Task: estimate the MGGAC result for tetragonal Y2Co5P2 (space group P4/mmm) ((001) in-plane biaxial strain of +3%).
Answer: net magnetic moment 0.5 μB/atom

Q: What does PBEsol give for Mn3Fe3PdNi (space group Cmcm)?
A: The density is 8.701 g/cm³, the mean distance to the nearest neighbour is 2.458 Å, the lattice constant a is 8.058 Å, the lattice constant b is 8.102 Å and the lattice constant c is 5.817 Å.

Q: What does r2SCANh+SOC give for Sc3Ga2Al2N7 (space group R3m)?
A: The calculated band gap is 1.8 eV.

Q: What does vdW-DF-cx give for tetragonal Ni4Rh (space group I4/m)?
A: The net magnetic moment is 0.7 μB/atom.